First-principles data

With rev-vdW-DF2, we obtain for ordered AgGaS0.5Se1.5 (C2) (remark: doubtful: it includes the strain energy of another functional's geometry) an E_f of -0.46 eV/atom.
With PBEsol, we obtain for ordered Mg0.5Zn0.5In2O4 (R3m) an E_f of -1.78 eV/atom.
Calculations on CoPtZn2 (Fm-3m) with mBEEF (remark: doubtful: it includes the strain energy of another functional's geometry) yield an E_f of -0.27 eV/atom.
Calculations on the point defect P_O (site 1 of 3) in La-438 (Fmmm) (1 in every 16 substituted) with PBEsol yield a DOS within ~0.4 eV of EF of 0.428 states/eV per atom, a spin polarisation in the vicinity of the Fermi level of -14.49 % and a largest atomic spin magnetic moment of 0.325 Bohr magnetons.
With GW (G0W0@r2SCAN), we obtain for the point defect N_O (site 1 of 8) in MgAl10O16 (R3m) (1 in every 16 substituted) a calculated largest spacing between adjacent energy levels near the Fermi level of 4.086 eV and a calculated occupied-unoccupied gap of 2.383 eV.
Calculations on Ca2Ag3AlSn4 (P-4m2) with LDA yield a DOS within ~0.4 eV of EF of 0.236 states/eV per atom.
With r2SCAN, we obtain for ordered Sr0.5Ca1.5AuZn3 (Pm) an E_f of -0.46 eV/atom.
Calculations on Mg2ZnNiO4 (Cmmm) with LDA (remark: not the ground state; doubtful: it includes the strain energy of another functional's geometry) yield an E_f of -2.00 eV/atom.
Calculations on the (101) facet of tetragonal thallium monosulfide (I4/mcm) (slab thickness = 7.7 Å) with SCAN (remark: doubtful: it includes the strain energy of another functional's geometry) yield a γ_surf of 0.39 J/m2.
With r2SCAN, we obtain for the neutral point defect V_Sc (site 2 of 2) in Sc3FeC3 (Cmcm) (28-atom cell, μi = μi(pure element)) (remark: doubtful: it includes the strain energy of another functional's geometry) a formation energy E_f of 5.12 eV.
Calculations on the (101) facet of Nb5WMn4 (P4/mmm) (slab thickness = 6.0 Å) with PBEsol (remark: doubtful: the cells may be in different spin or electronic states, so their differences needn't come from the stated change) yield a DOS within ~0.2 eV of EF of 1.078 states/eV per atom.
With HSE12s, we obtain for the neutral point defect V_S (site 4 of 6) in Cd7S6Se (R3m) (periodic cell with 42 atoms) a calculated largest spacing between adjacent energy levels near the Fermi level of 1.932 eV and a calculated occupied-unoccupied gap of 1.932 eV.